Computed values

B1 plutonium monosulphide, Se substitutional on S, 1 of 16 replaced
functional: DFT-r2SCAN
density of states within about 0.4 eV of the Fermi level: 1.154 states/eV per atom
spin polarisation near the Fermi level: 76.88 %
net spin moment of the cell: 90.35 μB
largest spin moment on one atom: 5.048 μB

HfZrVSe<sub>6</sub> (R3, rhombohedral)
functional: rVV10
density of states within about 0.4 eV of the Fermi level: 0.473 states/eV per atom
spin polarisation near the Fermi level: 71.65 %
largest spin moment on one atom: 1.333 μB

PtAuCu<sub>6</sub> (P4/mmm, tetragonal), Fe substitutional on Pt, 1 of 4 replaced
functional: r2SCAN+rVV10
remark: doubtful: the run may have ended in a false, metastable or unconverged electronic or spin state
density of states within about 0.4 eV of the Fermi level: 0.330 states/eV per atom
spin polarisation near the Fermi level: -24.34 %

W5Mo (P4/mmm), V substituting for W (site 3 of 3), 1 in 20
functional: rev-vdW-DF2
density of states within about 0.4 eV of the Fermi level: 0.492 states/eV per atom

Au3Zn2Cu6 (C2/m)
functional: DFT-r2SCAN
density of states within about 0.4 eV of the Fermi level: 0.265 states/eV per atom
energy of mixing from Au3Cu8 and Au3Zn8 in the C2/m structure: -40.62 meV/atom

HfTaVC<sub>2</sub> (R3m, rhombohedral), B substitutional on C (next to 3 Ta and 3 V), 1 of 14 replaced
functional: DFT-HSE06
density of states within about 0.4 eV of the Fermi level: 0.412 states/eV per atom

tungsten(IV) oxide (WO<sub>2</sub>) (Fm-3m, cubic)
functional: DFT-HSE06
density of states within about 0.4 eV of the Fermi level: 1.107 states/eV per atom

ordered Ga<sub>1.5</sub>Al<sub>0.5</sub>NP (R3m, rhombohedral)
functional: DFT-r2SCAN
density of states within about 0.4 eV of the Fermi level: 0.063 states/eV per atom

Y<sub>4</sub>SbBi<sub>3</sub> (P2/c, monoclinic), neutral Bi vacancy (site 1 of 3), supercell of 32 atoms
functional: DFT-PBEsol
remark: doubtful: the average over energy may be far from the value at the Fermi level itself, and can even change the other way
density of states within about 0.4 eV of the Fermi level: 0.274 states/eV per atom

Fe5Co7Pt2 (C2/m), neutral Fe-on-Co antisite (next to 6 Co, 7 Fe and 1 Pt), 28-atom cell
functional: DFT-PBEsol
remark: doubtful: it relaxed to a cell whose proportions differ from the given one's by over 8%
density of states within about 0.4 eV of the Fermi level: 0.892 states/eV per atom
spin polarisation near the Fermi level: -44.85 %
net spin moment of the cell: 52.38 μB
largest spin moment on one atom: 2.753 μB

Rh<sub>9</sub>Co<sub>2</sub>Zn (P4/mmm, tetragonal), neutral Rh vacancy (site 1 of 4), supercell of 48 atoms
functional: r2SCAN+rVV10
density of states within about 0.4 eV of the Fermi level: 1.053 states/eV per atom
spin polarisation near the Fermi level: -25.62 %
net spin moment of the cell: 31.87 μB
largest spin moment on one atom: 2.261 μB

V<sub>2</sub>GaC (P6<sub>3</sub>/mmc, hexagonal), Sb substitutional on Ga, 1 of 8 replaced
functional: MGGAC
density of states within about 0.4 eV of the Fermi level: 0.578 states/eV per atom

MnCo2Ge (Fm-3m), In substituting for Co, 1 in 16
functional: DFT-PBEsol
density of states within about 0.4 eV of the Fermi level: 0.430 states/eV per atom
net spin moment of the cell: 40 μB
largest spin moment on one atom: 3.054 μB

BaAuSn (Cmcm, orthorhombic)
functional: vdW-DF2
density of states within about 0.4 eV of the Fermi level: 0.799 states/eV per atom

Ti2PtCu (P4/mmm), neutral C interstitial, 32-atom cell
functional: v2-sregTM
density of states within about 0.4 eV of the Fermi level: 1.033 states/eV per atom

La<sub>6</sub>AgGa (C2/m, monoclinic), Cu substitutional on Ag, 1 of 4 replaced
functional: DFT-PBEsol
density of states within about 0.4 eV of the Fermi level: 1.206 states/eV per atom